{"compound": "Al9Cu2La", "space_group": "I4_1/amd, No. 141", "method": "DFT-r2SCAN", "plasma frequency [eV]": 4.15, "rms Fermi velocity [×10⁵ m/s]": 4.95, "resistivity times mean free path [×10⁻¹⁶ Ω m²]": 15.5, "lowest plasma frequency [eV]": 3.53, "highest plasma frequency [eV]": 5.17, "resistivity times mean free path along best axis [×10⁻¹⁶ Ω m²]": 10.5}
{"compound": "Mn8Ta3Hf", "space_group": "P3m1, No. 156", "method": "DFT-r2SCAN", "plasma frequency [eV]": 1.44, "rms Fermi velocity [×10⁵ m/s]": 1.35, "resistivity times mean free path [×10⁻¹⁶ Ω m²]": 35.2, "lowest plasma frequency [eV]": 1.24, "highest plasma frequency [eV]": 1.53, "resistivity times mean free path along best axis [×10⁻¹⁶ Ω m²]": 31.5}
{"compound": "Au2LaSr", "space_group": "P4/mmm, No. 123", "method": "DFT-r2SCAN", "plasma frequency [eV]": 4.85, "rms Fermi velocity [×10⁵ m/s]": 5.60, "resistivity times mean free path [×10⁻¹⁶ Ω m²]": 12.4, "lowest plasma frequency [eV]": 4.46, "highest plasma frequency [eV]": 5.03, "resistivity times mean free path along best axis [×10⁻¹⁶ Ω m²]": 11.8}
{"compound": "LaCo3Ga2", "space_group": "P6/mmm", "method": "DFT-r2SCAN", "plasma frequency [eV]": 2.74, "rms Fermi velocity [×10⁵ m/s]": 2.96, "resistivity times mean free path [×10⁻¹⁶ Ω m²]": 20.8, "lowest plasma frequency [eV]": 2.32, "highest plasma frequency [eV]": 3.43, "resistivity times mean free path along best axis [×10⁻¹⁶ Ω m²]": 13.7}
{"compound": "ZnMg4Ca2", "space_group": "R-3m, No. 166", "method": "DFT-r2SCAN", "plasma frequency [eV]": 4.66, "rms Fermi velocity [×10⁵ m/s]": 6.76, "resistivity times mean free path [×10⁻¹⁶ Ω m²]": 16.7, "lowest plasma frequency [eV]": 4.35, "highest plasma frequency [eV]": 5.24, "resistivity times mean free path along best axis [×10⁻¹⁶ Ω m²]": 13.1}
{"compound": "Pt2Pd9Mn", "space_group": "P4/mmm, No. 123", "method": "DFT-r2SCAN", "plasma frequency [eV]": 4.85, "rms Fermi velocity [×10⁵ m/s]": 3.49, "resistivity times mean free path [×10⁻¹⁶ Ω m²]": 9.81, "lowest plasma frequency [eV]": 4.28, "highest plasma frequency [eV]": 5.12, "resistivity times mean free path along best axis [×10⁻¹⁶ Ω m²]": 8.73}
{"compound": "Ti2TeSe3", "space_group": "Pm", "method": "r2SCAN+rVV10", "plasma frequency [eV]": 1.63, "rms Fermi velocity [×10⁵ m/s]": 3.10, "resistivity times mean free path [×10⁻¹⁶ Ω m²]": 63.1, "lowest plasma frequency [eV]": 0.64, "highest plasma frequency [eV]": 1.98, "resistivity times mean free path along best axis [×10⁻¹⁶ Ω m²]": 44.5}
{"compound": "Sn4PtCo2", "space_group": "R-3m, No. 166", "method": "DFT-r2SCAN", "plasma frequency [eV]": 3.66, "rms Fermi velocity [×10⁵ m/s]": 4.28, "resistivity times mean free path [×10⁻¹⁶ Ω m²]": 17.3, "lowest plasma frequency [eV]": 2.03, "highest plasma frequency [eV]": 4.25, "resistivity times mean free path along best axis [×10⁻¹⁶ Ω m²]": 13.1}
{"compound": "RhFeCaC2", "space_group": "I-4m2, No. 119", "method": "DFT-r2SCAN", "plasma frequency [eV]": 2.63, "rms Fermi velocity [×10⁵ m/s]": 3.55, "resistivity times mean free path [×10⁻¹⁶ Ω m²]": 27.3, "lowest plasma frequency [eV]": 1.81, "highest plasma frequency [eV]": 2.95, "resistivity times mean free path along best axis [×10⁻¹⁶ Ω m²]": 22.9}
{"compound": "CaScCu2Si2", "space_group": "P-3m1", "method": "DFT-r2SCAN", "plasma frequency [eV]": 3.61, "rms Fermi velocity [×10⁵ m/s]": 4.23, "resistivity times mean free path [×10⁻¹⁶ Ω m²]": 18.8, "lowest plasma frequency [eV]": 3.02, "highest plasma frequency [eV]": 3.87, "resistivity times mean free path along best axis [×10⁻¹⁶ Ω m²]": 17.5}
{"compound": "InRh2La2", "space_group": "P4/mbm, No. 127", "method": "DFT-r2SCAN", "plasma frequency [eV]": 2.74, "rms Fermi velocity [×10⁵ m/s]": 3.45, "resistivity times mean free path [×10⁻¹⁶ Ω m²]": 24.6, "lowest plasma frequency [eV]": 2.36, "highest plasma frequency [eV]": 3.36, "resistivity times mean free path along best axis [×10⁻¹⁶ Ω m²]": 16.7}
{"compound": "SnAg2Mg3", "space_group": "P4/mmm, No. 123", "method": "DFT-r2SCAN", "plasma frequency [eV]": 7.52, "rms Fermi velocity [×10⁵ m/s]": 12.0, "resistivity times mean free path [×10⁻¹⁶ Ω m²]": 11.0, "lowest plasma frequency [eV]": 6.41, "highest plasma frequency [eV]": 8.01, "resistivity times mean free path along best axis [×10⁻¹⁶ Ω m²]": 10.0}
{"compound": "PtCu6Au3", "space_group": "P21/m", "method": "DFT-r2SCAN", "plasma frequency [eV]": 6.09, "rms Fermi velocity [×10⁵ m/s]": 8.28, "resistivity times mean free path [×10⁻¹⁶ Ω m²]": 11.4, "lowest plasma frequency [eV]": 5.46, "highest plasma frequency [eV]": 6.56, "resistivity times mean free path along best axis [×10⁻¹⁶ Ω m²]": 9.88}
{"compound": "In4Pt2RhBa", "space_group": "R-3m, No. 166", "method": "DFT-r2SCAN", "plasma frequency [eV]": 4.43, "rms Fermi velocity [×10⁵ m/s]": 6.12, "resistivity times mean free path [×10⁻¹⁶ Ω m²]": 17.0, "lowest plasma frequency [eV]": 2.22, "highest plasma frequency [eV]": 5.19, "resistivity times mean free path along best axis [×10⁻¹⁶ Ω m²]": 12.7}
{"compound": "Rh6WTi", "space_group": "P4/mmm, No. 123", "method": "DFT-r2SCAN", "plasma frequency [eV]": 5.46, "rms Fermi velocity [×10⁵ m/s]": 5.82, "resistivity times mean free path [×10⁻¹⁶ Ω m²]": 10.2, "lowest plasma frequency [eV]": 5.42, "highest plasma frequency [eV]": 5.52, "resistivity times mean free path along best axis [×10⁻¹⁶ Ω m²]": 10.2}
{"compound": "Ga2V4CN", "space_group": "P-3m1, No. 164", "method": "DFT-r2SCAN", "plasma frequency [eV]": 3.68, "rms Fermi velocity [×10⁵ m/s]": 3.36, "resistivity times mean free path [×10⁻¹⁶ Ω m²]": 13.4, "lowest plasma frequency [eV]": 1.54, "highest plasma frequency [eV]": 4.37, "resistivity times mean free path along best axis [×10⁻¹⁶ Ω m²]": 9.83}
{"compound": "MgBa", "space_group": "Imma, No. 74", "method": "DFT-r2SCAN", "plasma frequency [eV]": 3.40, "rms Fermi velocity [×10⁵ m/s]": 4.10, "resistivity times mean free path [×10⁻¹⁶ Ω m²]": 19.1, "lowest plasma frequency [eV]": 3.06, "highest plasma frequency [eV]": 3.90, "resistivity times mean free path along best axis [×10⁻¹⁶ Ω m²]": 15.6}
{"compound": "Pt2Hf2Ca", "space_group": "I4/mmm, No. 139", "method": "DFT-r2SCAN", "plasma frequency [eV]": 2.90, "rms Fermi velocity [×10⁵ m/s]": 4.43, "resistivity times mean free path [×10⁻¹⁶ Ω m²]": 27.6, "lowest plasma frequency [eV]": 2.64, "highest plasma frequency [eV]": 3.36, "resistivity times mean free path along best axis [×10⁻¹⁶ Ω m²]": 20.2}
{"compound": "RhW3V4", "space_group": "Pmmm, No. 47", "method": "DFT-r2SCAN", "plasma frequency [eV]": 4.88, "rms Fermi velocity [×10⁵ m/s]": 4.51, "resistivity times mean free path [×10⁻¹⁶ Ω m²]": 10.5, "lowest plasma frequency [eV]": 4.60, "highest plasma frequency [eV]": 5.15, "resistivity times mean free path along best axis [×10⁻¹⁶ Ω m²]": 9.25}
{"compound": "AuIrSr6", "space_group": "C2/m, No. 12", "method": "r2SCAN+rVV10", "plasma frequency [eV]": 2.51, "rms Fermi velocity [×10⁵ m/s]": 4.01, "resistivity times mean free path [×10⁻¹⁶ Ω m²]": 32.6, "lowest plasma frequency [eV]": 2.36, "highest plasma frequency [eV]": 2.69, "resistivity times mean free path along best axis [×10⁻¹⁶ Ω m²]": 27.5}
{"compound": "Ga3Zn2Ag7", "space_group": "P2/m, No. 10", "method": "DFT-r2SCAN", "plasma frequency [eV]": 6.41, "rms Fermi velocity [×10⁵ m/s]": 9.88, "resistivity times mean free path [×10⁻¹⁶ Ω m²]": 12.6, "lowest plasma frequency [eV]": 6.13, "highest plasma frequency [eV]": 6.74, "resistivity times mean free path along best axis [×10⁻¹⁶ Ω m²]": 10.6}
{"compound": "Ga2NiAc3O9", "space_group": "P-3m1, No. 164", "method": "r2SCAN+U", "plasma frequency [eV]": 1.34, "rms Fermi velocity [×10⁵ m/s]": 3.36, "resistivity times mean free path [×10⁻¹⁶ Ω m²]": 93.7, "lowest plasma frequency [eV]": 0.83, "highest plasma frequency [eV]": 1.54, "resistivity times mean free path along best axis [×10⁻¹⁶ Ω m²]": 72.1}
{"compound": "AlPd3Sr3", "space_group": "C2/m, No. 12", "method": "DFT-r2SCAN", "plasma frequency [eV]": 2.63, "rms Fermi velocity [×10⁵ m/s]": 3.73, "resistivity times mean free path [×10⁻¹⁶ Ω m²]": 30.4, "lowest plasma frequency [eV]": 2.14, "highest plasma frequency [eV]": 2.91, "resistivity times mean free path along best axis [×10⁻¹⁶ Ω m²]": 27.6}
{"compound": "RhCoCaSi2", "space_group": "I-4m2, No. 119", "method": "DFT-r2SCAN", "plasma frequency [eV]": 4.32, "rms Fermi velocity [×10⁵ m/s]": 6.11, "resistivity times mean free path [×10⁻¹⁶ Ω m²]": 16.4, "lowest plasma frequency [eV]": 3.87, "highest plasma frequency [eV]": 5.12, "resistivity times mean free path along best axis [×10⁻¹⁶ Ω m²]": 12.9}